Computed values

Bi1 Pb3 in No. 221; DFT-LDA; screened Coulomb repulsion μ 0.22; Coulomb repulsion μ* for phonons of 25 meV 0.09; repulsion by spin fluctuations μₛ 0.05